According to RPBE ΔSCF on r2SCAN+rVV10 geometries, a C atom (bonded to 3 H and N; one of 6 alike) of intact adsorbed ZrCp(NMe2)3 on Mo(110), with half a layer of O in threefold hollows (2×1) (coverage 0.89 per nm²) (remark: its lab check passed, but had no case like this; at best metastable, as a reacted form is lower) has a C 1s core-level binding energy relative to EF (calibrated against one experimental peak) of 285.22 eV.
At the HSE level, Zn-site Cr (Cr(Zn)) in ZnO (charge +2, spin 1, about C3v symmetry, nucleus: Zn with 4 O at 1.94 to 2.11 Å, 3.27 Å from the atom with the most spin, mean of 9 alike) (remark: the isotropic part lacks core polarization) shows an isotropic part of the zinc-67 hyperfine coupling of 2.31 MHz and an axial hyperfine parameter b(⁶⁷Zn) (where A∥ = a + 2b) of 0.22 MHz.
At the r2SCAN+rVV10 level, a single Mo adatom at a close-packed step of fcc Co(100) (remark: this method missed its lab check on metal adatoms; the adatom is metastable, as it's lower once it enters or rearranges the surface) shows an adsorption energy at the base of the step, with respect to an isolated atom (negative means binding) of -3.937 eV.
According to PBEsol (partly with r2SCAN force constants) + T-matrix and Boltzmann transport, B-site Sb (Sb(B)) in cubic BAs (q = +1, 1 unpaired spin, defect density 1e20 cm⁻³, without phonon-carrier scattering) (remark: the same calculation in r2SCAN missed its lab check on dopants that give free carriers; leaves out scattering by the defect's spin or reorientation; from a small supercell, whose images affect the defect strongly) has a reduction in lattice thermal conductivity at 300 K of 91 % and a defect-induced thermal resistivity at 300 K of 7.9 m K/kW.
At the r²SCAN level, an O atom (bonded to 2 Ga and 1 Zn; 3.16 Å from the defect) at an O vacancy holding two H (charge 0; as two H on metals; the missing O was bonded to 1 In, 1 Ga and 1 Zn; nearest metals Ga at 2.2 Å, Zn at 2.2 Å, In at 2.3 Å, Zn at 3.3 Å and Zn at 3.5 Å) in non-crystalline In–Ga–Zn oxide with [In]:[Ga]:[Zn] = 1:3:6 (remark: such values missed their lab check; a learned potential made the glass) shows a nuclear quadrupole coupling constant C_Q of ¹⁷O of 4.87 MHz and a ηQ of 0.54.
At the CCSD(T)//PBE0-D3(BJ) level, the gas-phase reaction YI3 + H2O → YI2(OH) + HI (remark: not checked against measurements) shows a molar enthalpy of reaction, Δ_rH_m, at 298 K of 27.6 kJ mol⁻¹.
At the PBE0-D3(BJ)//ωB97X-D3(BJ) level, the gas-phase reaction MoF6 + cyclo[NHSiH2NHSiH2] → Mo(cyclo[NSiH2NHSiH2])F5 + HF (second reactant: a molecular model of a silazane ring of two Si; surface modeled: silicon nitride) (remark: not checked against measurements; a structure keeps a stray imaginary mode) shows an enthalpy of the singlet transition state relative to the separated reactants at 298 K of 55.0 kJ mol⁻¹.
According to r²SCAN, Sn at the coincidence interface of Cu(111) with Al-terminated wurtzite AlN(0001) (substituting on the most open Cu site, one solute atom per 0.72 nm², matched at 13:9 surface cells, rotated by 13.9°, AlN strained by -2.2% and -2.2%) (remark: not checked against measurements; an idealized interface, with no sites tried inside the AlN) has a segregation energy ΔE_seg from a bulk Cu substitutional site (negative if bound) of -0.32 eV.
According to harmonic transition-state theory on rev-vdW-DF2, Ru–ring bond cleavage in Ru(cyclo[C(CHCH3)CHCHCHCHCH])(CH2CHCHCH2)* on Ru(0001) to give adsorbed Ru(CH2CHCHCH2) and adsorbed cyclo[C(CHCH3)CHCHCHCHCH] (remark: this method missed its lab check on barriers; the saddle has no imaginary mode on a rigid slab; the barrier may be too low, as DFT didn't follow the whole path) has a log10(kf/s⁻¹) at 200 °C of 8.2, a log10(kf/s⁻¹) at 300 °C of 9.1, a log10(kf/s⁻¹) at 400 °C of 9.7 and a log10 of the reverse reaction rate per site in s⁻¹ at unit coverages and 300 °C of 5.8.
According to binary-encounter-Bethe (BEB) theory on Hartree-Fock orbitals with an ωB97M-V threshold, gaseous SiMe3 (name: trimethylsilyl radical) (remark: not checked against measurements) has a total ionisation cross section σ_ion for 8 eV electrons of 0.191 Å², a total ionisation cross section σ_ion for 10 eV electrons of 0.610 Å², a total ionisation cross section σ_ion for 12 eV electrons of 1.01 Å², a total ionisation cross section σ_ion for 15 eV electrons of 2.04 Å², a total ionisation cross section σ_ion for 20 eV electrons of 5.01 Å² and a total ionisation cross section σ_ion for 30 eV electrons of 9.03 Å².
At the HSE level, oxygen-deficient, strontium-doped ZrO2 in the polar Pca21 structure (compensating vacancies on 3.12% of O sites, dopants on 6.25% of cation sites and filling adjacent cation layers one by one along the c axis) (σ = 0, Zr30Sr2O62 simulation cell, monodomain, direction 1 = longest axis, direction 3 = +P defined from the fluorite structure) (remark: not checked against measurements) shows a C11 of 327 GPa, a C22 of 365 GPa, a C33 of 375 GPa, a C23 of 126 GPa, a C13 of 103 GPa and a C12 of 130 GPa.
According to rev-vdW-DF2, SiMe3Cl adsorbed on bare cubic TaN(100), distorted (coverage 0.65 per nm², intact) (remark: the same calculation in r2SCAN+rVV10 missed its lab check; the thin slab distorts; the surface is metastable, as it has a lower form; at best metastable, as a reacted form is lower in r2SCAN+rVV10) has an electronic adsorption energy ΔE_ads, exothermic negative of -0.66 eV.
According to r2SCAN+rVV10 + transition-state theory with a kT/h prefactor, Ge_2Si≡Ge• near SiO2 on relaxed Si0.25Ge0.75(001) (0.5 Å into the Si0.25Ge0.75 from interface 2, total charge 0, reaction: Ge• + H2O → Ge-OH + H) (remark: one path at one site in one model; the released atom ends up bonded, not free; not checked against measurements) has a log10(k_forward [s⁻¹]), ZPE included, at 125 °C of -2.2, a log10(k_forward [s⁻¹]), ZPE included, at 400 °C of 4.2, a decadic logarithm of the ZPVE-corrected rate constant of the reverse reaction in s⁻¹ at 125 °C of 3.7 and a decadic logarithm of the ZPVE-corrected rate constant of the reverse reaction in s⁻¹ at 400 °C of 7.7.
At the LAK level, Li4La3Ge4 [Immm, no. 71] (r²SCAN geometry, a < b < c setting) shows a ρ₀λ product along a (constant mean free path approximation) of 23.3 ×10⁻¹⁶ Ω m², a ρλ along the b axis at constant λ of 64.8 ×10⁻¹⁶ Ω m², a c-axis ρ₀λ figure of merit in the constant-mean-free-path approximation of 40.4 ×10⁻¹⁶ Ω m² and a product of bulk resistivity and electron mean free path ρ0λ (constant λ, conductivity averaged over directions) of 36.1 ×10⁻¹⁶ Ω m².
According to CCSD(T)//ωB97X-D3(BJ), the gas-phase dissociative ionization e⁻ + Pd(allyl)(NH2) → Pd(allyl)⁺ + NH2 + 2 e⁻ (remark: not checked against measurements) has a 0 K thermochemical limit for the reaction of 9.36 eV.
At the harmonic transition-state theory on RPBE//rev-vdW-DF2 level, O2* → 2 O* on Al/Ni-terminated NiAl(110) (remark: it probably has a faster way to split; no saddle, as the path falls straight to the products; a reactant or product has no intact minimum) shows a log10 of the reverse reaction rate per site in s⁻¹ at unit coverages and 300 °C of -24.9.